Computed values

Task: estimate the GGA-PBE result for Ga2ScInO6 (space group R3).
Answer: energy relative to the composition-weighted average of GaInO3 and GaScO3 in their R-3 forms 5.002 meV/atom